Calculated properties

| Formula | Symmetry | Functional | E_mix (ref. CuCNS and AgCNS, both R3m) [meV/atom] |
|---|---|---|---|
| Cu2AgC3N3S3 | Cm | r2SCAN-L | 2.765 |